First-principles data

C1 N2 Ti1 Zr2 (space group P3m1) / r²SCAN / cell volume per atom: 11.6 Å^3/atom